{"compound": "SiBrCl(ads) → SiCl(ads) + Br(ads) on HfSi(210) (Si termination, b < c < a setting)", "method": "RPBE//rev-vdW-DF2", "remark": "not checked against measurements", "reaction energy with each species adsorbed separately [eV]": -0.35}
{"compound": "dissociation of adsorbed Cu(CF3C(O)CC(CF3)O) into adsorbed Cu and adsorbed CF3C(O)CC(CF3)O on Al-terminated θ-CuAl2(001)", "method": "rev-vdW-DF2", "remark": "this method puts whole depositions too far uphill; the surface itself rearranges", "reaction energy with each species adsorbed separately [eV]": -0.29}
{"compound": "the reaction CH3NC* → CH2NC* + H* on Ir(111)", "method": "RPBE//rev-vdW-DF2", "remark": "not checked against measurements", "reaction energy with each species adsorbed separately [eV]": 0.46}
{"compound": "glassy Zr2Al2O7", "system": "reaction Zr-O + H2O → Zr-OH + H-O of one molecule with one Zr-O bond, at a typical 2.06 Å bond making Zr–O–Zr angles of 111° and 121°, target Zr bonded to 8 O, leaving O to 3 Zr", "method": "rev-vdW-DF2 on r2SCAN+rVV10 geometries", "remark": "the same calculation in r2SCAN+rVV10 missed its lab check on reaction energies; a learned potential made the glass; other bonds change too; the search is unsure in glasses with a metal; the attacked bond doesn't fully break", "ΔE_r with respect to the isolated gas molecule and the empty glass host (exothermic if < 0) [eV]": 1.62}
{"compound": "reaction Rh(Me-amd)(CO)2* + O* → Rh(CO)2* + CH3NC(CH3)(O)NCH3* on Rh(111)", "system": "Me-amd: N,N'-dimethylacetamidinate", "method": "RPBE//rev-vdW-DF2", "remark": "this method puts whole depositions too far uphill", "reaction energy with each species adsorbed separately [eV]": 1.00}
{"compound": "Ru(0001) with 4.0×10¹⁴ Cl/cm² on its terrace", "system": "etch step *RuO3 + *Cl → RuO3Cl(g) (the Ru is an adatom, and takes Cl from the terrace), A = 1.01 nm² per surface cell", "method": "r2SCAN+rVV10", "remark": "not checked against measurements; a structure isn't fully relaxed", "reaction energy with the product kept adsorbed in its lowest-energy geometry found [eV]": 0.67}
{"compound": "Ta(CO)2* dissociation to Ta(CO)* + CO* on Al3Ta(110)-Al", "method": "rev-vdW-DF2", "remark": "this method puts whole depositions too far uphill", "reaction energy with each species adsorbed separately [eV]": 0.92}
{"compound": "organosilicate glass (SiCOH) with CH2 as a quarter of its bridges (modelled as Si32C16O48H32)", "system": "reaction Si-O + H2O → Si-OH + H-O of one molecule with one Si-O bond, at one 1.64 Å bond picked as typical, with the attacked Si bonded to 2 O and 2 C, and the leaving O to 2 Si at an angle of 131° to the bond", "method": "r2SCAN on r2SCAN+rVV10 geometries", "remark": "the same calculation in r2SCAN+rVV10 missed its lab check on reaction energies; the glass is a bond-switching model", "ΔE_r with respect to the isolated gas molecule and the empty glass host (exothermic if < 0) [eV]": 1.01}
{"compound": "organosilicate glass (SiCOH) with two methyl groups to three Si (modelled as Si27C18O45H54)", "system": "reaction Si-O + NH3 → Si-NH2 + H-O of one molecule with one Si-O bond, lowest found in a search over such bonds", "method": "rev-vdW-DF2 on r2SCAN+rVV10 geometries", "remark": "the same calculation in r2SCAN+rVV10 missed its lab check on reaction energies; the glass is a bond-switching model", "ΔE_r with respect to the isolated gas molecule and the empty glass host (exothermic if < 0) [eV]": 0.00}
{"compound": "TiCl3* → TiCl2* + Cl* on the Al-terminated Al3Ti(110) surface", "method": "RPBE//rev-vdW-DF2", "remark": "this method puts whole depositions too far uphill", "reaction energy with each species adsorbed separately [eV]": 0.18}
{"compound": "amorphous HfO2", "system": "reaction Hf-O + NH3 → Hf-NH2 + H-O of one molecule with one Hf-O bond, lowest found in a search over such bonds", "method": "r2SCAN+rVV10", "remark": "this method missed its lab check on reaction energies; a learned potential made the glass; the search is unsure in glasses with a metal; the attacked bond doesn't fully break", "ΔE_r with respect to the isolated gas molecule and the empty glass host (exothermic if < 0) [eV]": -0.46}
{"compound": "H-transfer step from adsorbed NH2NH to the Mo(321) surface, NH2NH* → NH2N* + H*", "method": "rev-vdW-DF2", "remark": "not checked against measurements", "reaction energy with each species adsorbed separately [eV]": -0.66}
{"compound": "the reaction MoI4* + SiI3* → MoI3* + SiI4* on Si-terminated Mo5Si3(110)", "method": "RPBE//rev-vdW-DF2", "remark": "this method puts whole depositions too far uphill", "reaction energy with each species adsorbed separately [eV]": -1.65}
{"compound": "*Al(C2H5)Cl → *Al(C2H5) + *Cl on the Al/Ni-terminated NiAl(110) facet", "method": "r2SCAN+rVV10//rev-vdW-DF2", "remark": "this method puts whole depositions too far uphill", "reaction energy with each species adsorbed separately [eV]": 0.35}
{"compound": "hydroxylated m-ZrO2(-111) surface (4.5 bridging OH/nm²)", "system": "reaction Ru(tmm)(CO)3 → Ru(tmm)(CO)2* + CO (Ru(tmm)(CO)3 = tricarbonyl(trimethylenemethane)ruthenium) at a full inhibitor layer of acetic acid (bound by AcOH + OH* → C2H3O2* + H2O; 4.5 per nm²), less one molecule per cell,, slab cell with a surface area of 1.33 nm²", "method": "HSE06-D3(BJ)//r2SCAN+rVV10", "remark": "not checked against measurements", "reaction energy from the separated reactants to the adsorbed products [eV]": 0.86, "reaction energy between isolated reactants and isolated products [eV]": 1.11}
{"compound": "elementary step AlCl* → Al* + Cl* on the Al-terminated (100) surface of RuAl", "method": "r2SCAN+rVV10//rev-vdW-DF2", "remark": "this method puts whole depositions too far uphill", "reaction energy with each species adsorbed separately [eV]": -0.08}
{"compound": "*AlCl2F → *AlClF + *Cl on the Al/Co-terminated CoAl(110) facet", "method": "rev-vdW-DF2", "remark": "this method puts whole depositions too far uphill", "reaction energy with each species adsorbed separately [eV]": -0.27}
{"compound": "reaction SiCl2I* → SiCl2* + I* on Si-terminated ZrSi2(021) (axes c < a < b)", "method": "optB88-vdW//rev-vdW-DF2", "remark": "not checked against measurements", "reaction energy with each species adsorbed separately [eV]": -0.83}
{"compound": "otherwise clean GaN(11-20)", "system": "reaction OH* → O* + H* (decomposition of an adsorbed fragment; the group's H moves to a surface N atom that is three or more bonds from its site, and its O atom bonds to a surface Ga atom that is two bonds from its site) at two bonded surface atoms (Ga-OH and N-H), lateral cell size 1.14 nm²", "method": "rev-vdW-DF2//r2SCAN+rVV10", "remark": "not checked against measurements", "reaction energy [eV]": 1.17}
{"compound": "splitting of chemisorbed MoO2Br2 into adsorbed MoO2Br and a bromine adatom on Si-terminated MoSi2(112) with the tetragonal structure", "method": "RPBE//rev-vdW-DF2", "remark": "this method puts whole depositions too far uphill; the surface itself rearranges", "reaction energy with each species adsorbed separately [eV]": -1.37}
{"compound": "Si(110) at 1 ML H coverage (one H on every top-layer Si)", "system": "reaction Si-H* + PH3 → Si-PH2* + H2, slab cell with a surface area of 1.25 nm²", "method": "rev-vdW-DF2//r2SCAN+rVV10", "remark": "not checked against measurements", "reaction energy from the separated reactants to the adsorbed products [eV]": -0.24, "reaction energy between isolated reactants and isolated products [eV]": -0.19, "byproduct desorption energy, E_des [eV]": 0.05}
{"compound": "reaction TiI4* + Si* → TiI3* + SiI* on Si-terminated C49-TiSi2(021) (axes a < c < b)", "method": "RPBE//rev-vdW-DF2", "remark": "this method puts whole depositions too far uphill; the surface itself rearranges", "reaction energy with each species adsorbed separately [eV]": -0.54}
{"compound": "SiH2F_ad → SiHF_ad + H_ad on PtSi (011) (Si-terminated, axes b < a < c)", "method": "RPBE//rev-vdW-DF2", "remark": "not checked against measurements", "reaction energy with each species adsorbed separately [eV]": -0.24}
{"compound": "reaction TiCp(NH)Cl* → TiCpNCl* + H* on N/Ti-terminated TiN(100)", "method": "r2SCAN+rVV10//rev-vdW-DF2", "remark": "this method puts whole depositions too far uphill", "reaction energy with each species adsorbed separately [eV]": 0.83}
{"compound": "amorphous SiBCN (hydrogen content 8 at.%, cell composition Si28B24N54C8H10)", "system": "reaction Si-C + HBr → Si-Br + H-C of one molecule with one Si-C bond, at one 1.77 Å bond picked for a low product, with the attacked Si bonded to 2 N and 1 C, and the leaving C to 1 B and 2 Si at angles of 110° and 117° to the bond", "method": "rev-vdW-DF2 on r2SCAN+rVV10 geometries", "remark": "the same calculation in r2SCAN+rVV10 missed its lab check on reaction energies; the glass is a bond-switching model; other bonds change too; this glass's gap and easiest reactions may be those of defects; the molecule splits at another bond first; the attacked bond doesn't fully break", "ΔE_r with respect to the isolated gas molecule and the empty glass host (exothermic if < 0) [eV]": -2.63}
{"compound": "otherwise H-passivated Si(111) surface", "system": "reaction CH3* + H* → CH4(g) (recombinative desorption) at two neighbouring top atoms (Si-CH3 and Ge-H), lateral cell area of 1.15 nm²", "method": "rev-vdW-DF2//r2SCAN+rVV10", "remark": "not checked against measurements; a state with two lone dangling bonds may have a lower, spin-polarized form", "reaction energy with products at infinite separation [eV]": 1.81, "ΔE_rxn (adsorbed products, before desorption) [eV]": 1.70, "E_des (product) [eV]": 0.11}
{"compound": "CHC(ads) → CH(ads) + C(ads) on mixed-terminated (Al/Ir) IrAl(110)", "method": "rev-vdW-DF2", "remark": "not checked against measurements", "reaction energy with each species adsorbed separately [eV]": 1.00}
{"compound": "hydroxylated (001) surface of anatase TiO2, bearing 4.7 terminal OH groups per square nanometre", "system": "reaction O-H* + O-TiCl3* → (O)2TiCl2* + HCl (later ligand exchange; following O-H* + TiCl4 → O-TiCl3* + HCl; the grafted Ti is bonded to one O and one OH of the surface), lateral cell area of 1.28 nm²", "method": "rev-vdW-DF2//r2SCAN+rVV10", "remark": "not checked against measurements", "reaction energy with products at infinite separation [eV]": 0.25, "ΔE_rxn (adsorbed products, before desorption) [eV]": 0.04, "E_des (product) [eV]": 0.21}
{"compound": "the reaction Ta(CH3)(NH2)Cl2* + H* → Ta(NH2)Cl2* + CH4* on N-terminated ε-TaN(10-11)", "method": "RPBE//rev-vdW-DF2", "remark": "this method puts whole depositions too far uphill", "reaction energy with each species adsorbed separately [eV]": 0.04}
{"compound": "Al(C2H5)3Br_ad → Al(C2H5)3_ad + Br_ad on Al-terminated γ-TiAl (110)", "method": "RPBE//rev-vdW-DF2", "remark": "this method puts whole depositions too far uphill", "reaction energy with each species adsorbed separately [eV]": 0.24}
{"compound": "HCHO(ads) → CH2(ads) + O(ads) on NiSi(010) (Ni/Si termination, b < a < c)", "method": "r2SCAN+rVV10//rev-vdW-DF2", "remark": "not checked against measurements", "reaction energy with each species adsorbed separately [eV]": -1.06}
{"compound": "SiClOCH3* → SiOCH3* + Cl* on the Si-terminated NbSi2(10-12) surface", "method": "rev-vdW-DF2", "remark": "not checked against measurements", "reaction energy with each species adsorbed separately [eV]": -0.59}